{"compound": "layered h-GaN (constrained flat) with 33.3% Sc on the cation sublattice and the dopants restricted to every other c-plane", "system": "relaxed lattice, Ga32Sc16N48 simulation cell", "method": "HSE06 on r²SCAN+rVV10 geometries", "remark": "this method missed its lab check", "computed E_gap (counting any defect levels) [eV]": 2.05}
{"compound": "GaAl7N8", "space_group": "Cm", "system": "W on Ga's site, an ordered alloy", "method": "DD-RSH-CAM", "full width at half maximum of the emission band at 300 K for electron capture at charge +2 [eV]": 0.68}
{"compound": "La,Ta-codoped polar orthorhombic Hf0.5Zr0.5O2 (Pca2₁) with 3.12% La and 3.12% Ta on the cation sites", "system": "relaxed lattice parameters and positions (zero stress), one Hf15Zr15LaTaO64 SQS, no configurational averaging", "method": "r²SCAN+rVV10", "remark": "not checked against measurements", "direction-averaged optical permittivity": 4.92}
{"compound": "amorphous 1:1:2 indium-gallium-zinc oxide", "system": "Zn atom (bonded to 5 O; to 4 O without the defect; 2.05 Å from the defect) at an O vacancy (charge +2; the missing O was bonded to 1 In and 3 Zn; nearest metals Zn at 2.0 Å, Zn at 2.0 Å, Zn at 2.3 Å, In at 2.4 Å and In at 3.3 Å)", "method": "HSE06 on r²SCAN geometries", "remark": "such values missed their lab check; a learned potential made the glass; includes a lasting rearrangement of the glass; the sign means little, as η is near 1", "⁶⁷Zn NQCC (C_Q) [MHz]": -15.5}
{"compound": "gaseous BH3(PMe3)", "system": "name: trihydrido(trimethylphosphine)boron", "method": "ωB97M-V without VV10//ωB97X-D3(BJ)", "μ_tot [D]": 5.22}
{"compound": "copper dialuminide (111) surface", "space_group": "I4/mcm", "system": "outer planes as cut: Al2/Al/Cu2/Al at depths of 0.0/0.6/0.8/1.0 Å, axes: 6.0 × 6.0 × 4.9 Å", "method": "RPBE//rev-vdW-DF2", "remark": "not checked against measurements", "E_surf (at mid-range chemical potentials) [J/m^2]": 1.07}
{"compound": "fluorinated silicate glass (SiOF) containing 7 at.% F (Si36F8O68 cell)", "system": "reaction Si-F + H2 → Si-H + HF of one molecule with one Si-F bond, for one 1.59 Å bond picked to give a low-energy transition state, where F bonded to 1 Si is displaced from a four-coordinate Si (F at 1.59 Å, O at 1.61, 1.61 and 1.61 Å)", "method": "r²SCAN+rVV10", "remark": "barely checked against measurements; the glass is a bond-switching model; probably about 0.2 eV too low, to judge by coupled cluster on molecules", "relative TS energy ΔETS (w.r.t. the gas-phase reactant and guest-free glass) [eV]": 2.48, "barrier height from the molecule's lowest-energy configuration adjacent to the bond [eV]": 2.59}
{"compound": "hexagonal rhenium diboride", "system": "single-crystalline, (10-11) top surface, I ∥ [-12-10], specularity parameter p = 0 at all surfaces", "method": "r²SCAN + a Boltzmann size-effect model", "remark": "not checked against measurements; its bulk resistivity comes from a calculation that missed its lab check", "resistivity at 295 K for a film thickness of 5 nm [uOhm cm]": 30.8, "resistivity at 295 K for a film thickness of 10 nm [uOhm cm]": 21.8, "resistivity at 295 K for a film thickness of 20 nm [uOhm cm]": 17.0}
{"compound": "AlSc", "space_group": "Pm-3m", "system": "Al_{i} defect", "method": "RPBE + dilute-defect thermodynamics", "remark": "not checked against measurements; a host atom left its site as it relaxed; may not be converged with the cell's size; may depend on the cell's size", "effective energy of formation of the defect at low temperature, stoichiometric crystal [eV]": 3.27}
{"compound": "reaction CHOH* → CH* + OH* on Ir(111) precovered with 7.8 CH per nm²", "system": "slab cell with a surface area of 1.03 nm²", "method": "optB88-vdW//rev-vdW-DF2", "remark": "not checked against measurements", "ΔEr (each adsorbed species calculated separately) [eV]": 0.05}
{"compound": "rutile TiO2 with 2 Al for Ti and 1 O vacancy in 16 formula units", "system": "one quasi-random cell, stress-free, space group Cm, the ideal rutile cell's axes a ≤ b, single domain at 0 K and fixed strain", "method": "LDA", "remark": "the same calculation in r2SCAN+rVV10 missed its lab check; the cell is polar, so this may be a frozen ferroelectric's response; undoped rutile TiO2 comes out much too soft", "relative permittivity εr in the c direction from the D–E chord between ±1 MV/cm": 139, "induced dipole moment per unit volume at 1 MV/cm along +c or −c, whichever is dielectrically stiffer [μC/cm2]": 11.59, "capacitive energy density on charging to 1 MV/cm along +c or −c, whichever is dielectrically stiffer [J/cm³]": 5.39, "field-induced polarisation along c at 1 MV/cm, softer sense [μC/cm2]": 12.92, "energy storage density at 1 MV/cm in the softer direction along the c axis [J/cm³]": 6.15}
{"compound": "bare Cu(111)", "system": "Al atom (bonded to Cl, and to 3 Cu of the surface) of intact adsorbed AlCl, coverage 1.14 per nm²", "method": "RPBE ΔSCF on r²SCAN+rVV10 geometries", "remark": "not checked against measurements", "core-level Al 2p3/2 binding-energy shift (relative to Al bonded to Cl in gaseous aluminium monochloride, after adding the adsorbate-free surface's work function) [eV]": -3.92}